When monoclinic C5H5FBrN (P2_1/m) (P = 1.5 GPa) is calculated with r2SCAN+D3(BJ), the atomic volume is 10.9 A^3/atom.
We ran HSE06 hybrid DFT on A15 Nb3Al (Pm-3n) (P = 4.5 GPa) and found that its atomic volume is 16.8 A^3/atom.
We ran SevenNet-0 (machine-learned potential) on TiNb2Ru4Al (R-3m) (-1% biaxial strain in the (0001) plane) and found that its atomic volume is 15.1 A^3/atom.
When monoclinic C4Te6 (P2_1/c) is calculated with HSE06+D3(BJ) (remark: doubtful: it relaxed to a cell whose proportions differ from the given one's by over 8%), the atomic volume is 24.6 A^3/atom.